DFT results

RuNiAl4 (R-3m), under biaxial strain of +3% in the (10-10) plane, other dimensions fixed | AM05 | D(E) averaged from about 0.2 eV below to about 0.2 eV above E_F: 0.559 states/eV per atom
MnP-type NiSi (Pnma) | GGA-PBE | D(E) averaged from about 0.2 eV below to about 0.2 eV above E_F: 0.241 states/eV per atom
PtCoB2 (P21/m) | GGA-PBE | D(E) averaged from about 0.2 eV below to about 0.2 eV above E_F: 0.510 states/eV per atom
hexagonal Ni2In (P63/mmc), at 1.5 GPa | r²SCAN (remark: doubtful: the average over energy may be far from the value at the Fermi level itself, and can even change the other way) | D(E) averaged from about 0.2 eV below to about 0.2 eV above E_F: 0.644 states/eV per atom
SnCd3S4 (Cmmm) | SCAN | D(E) averaged from about 0.2 eV below to about 0.2 eV above E_F: 0.114 states/eV per atom
Mn3FeP4 (Pm), (010)-plane biaxial strain: +1.5% | AM05 | D(E) averaged from about 0.2 eV below to about 0.2 eV above E_F: 0.830 states/eV per atom | spin polarization ratio near the Fermi energy: -36.92 % | maximum spin magnetic moment on a single atom: 1.337 Bohr magnetons
ReWSe4 (P-6m2) | GGA-PBE | D(E) averaged from about 0.2 eV below to about 0.2 eV above E_F: 0.560 states/eV per atom | spin polarization ratio near the Fermi energy: 10.77 % | maximum spin magnetic moment on a single atom: 0.277 Bohr magnetons
SiC (P63/mmc) | r²SCAN | D(E) averaged from about 0.2 eV below to about 0.2 eV above E_F: 0.072 states/eV per atom | E − E(P3m1): 859.9 meV per atom
HfSnSe2Te2, 2D sheet, biaxial strain ε_∥ = +4.8% | GGA-PBE (remark: doubtful) | D(E) averaged from about 0.2 eV below to about 0.2 eV above E_F: 0.331 states/eV per atom
ordered Hf0.5Ti0.5Si2 (F222) | optB86b-vdW | D(E) averaged from about 0.2 eV below to about 0.2 eV above E_F: 0.345 states/eV per atom
ordered HfSe0.5Te1.5 (P3m1) | DFT-LDA | D(E) averaged from about 0.2 eV below to about 0.2 eV above E_F: 0.265 states/eV per atom
Co2Pt3Ni3 (Pmmm) | GGA-PBE | D(E) averaged from about 0.2 eV below to about 0.2 eV above E_F: 1.352 states/eV per atom | spin polarization ratio near the Fermi energy: -64.71 % | maximum spin magnetic moment on a single atom: 1.829 Bohr magnetons
La2NiGaSb4 (P-4m2) | GGA-PBE | D(E) averaged from about 0.2 eV below to about 0.2 eV above E_F: 0.403 states/eV per atom
ordered Ge0.25Si0.75 (R-3m) | r²SCAN | D(E) averaged from about 0.2 eV below to about 0.2 eV above E_F: 0.421 states/eV per atom | average Fermi velocity: 8.815 10⁵ m/s
rock-salt NbC (Fm-3m), +0.8% biaxial strain in the (001) plane | GGA-PBEsol | D(E) averaged from about 0.2 eV below to about 0.2 eV above E_F: 0.367 states/eV per atom | average Fermi velocity: 8.101 10⁵ m/s | strain energy: 3.215 meV per atom | average in-plane stress (tensile positive): 6.067 GPa
VNb2GeSi5 (I4mm), at 9 GPa | WC | D(E) averaged from about 0.2 eV below to about 0.2 eV above E_F: 0.335 states/eV per atom
Ge2SbGaTe5 (P3m1), at a pressure of 4 GPa | rSCAN | D(E) averaged from about 0.2 eV below to about 0.2 eV above E_F: 0.242 states/eV per atom
LiGaTi2O6 (P4/mmm) | GGA-PBEsol | D(E) averaged from about 0.2 eV below to about 0.2 eV above E_F: 0.342 states/eV per atom
L12 TaCo3 (Pm-3m), (111)-plane biaxial strain: +3% | GGA-PBE | D(E) averaged from about 0.2 eV below to about 0.2 eV above E_F: 0.995 states/eV per atom | average Fermi velocity: 2.458 10⁵ m/s
Nb2Ti2CN3 (Cmmm) | TPSS | D(E) averaged from about 0.2 eV below to about 0.2 eV above E_F: 0.403 states/eV per atom
MoN (P63/mmc), at a pressure of 4 GPa | GGA-PBE | D(E) averaged from about 0.2 eV below to about 0.2 eV above E_F: 0.387 states/eV per atom
CoPt2NiSi2 (R3m) | rev-vdW-DF2 | D(E) averaged from about 0.2 eV below to about 0.2 eV above E_F: 0.318 states/eV per atom
Ir2Pt2GeSi3 (Pm), +2% biaxial strain in the (001) plane | r²SCAN | D(E) averaged from about 0.2 eV below to about 0.2 eV above E_F: 0.142 states/eV per atom | strain energy: 12.34 meV per atom | average in-plane stress (tensile positive): 6.405 GPa
L11 NiCu (R-3m) | GGA-PBEsol (remark: doubtful) | D(E) averaged from about 0.2 eV below to about 0.2 eV above E_F: 0.842 states/eV per atom | spin polarization ratio near the Fermi energy: -28.69 %